Computed values

K$_3$Cu$_2$MgF$_9$ [Cmcm, No. 63]; r2SCAN; bulk modulus 72 GPa
Tl$_3$Cu$_5$O$_4$ [P2$_1$/c, No. 14]; r²SCAN+U; bulk modulus 23 GPa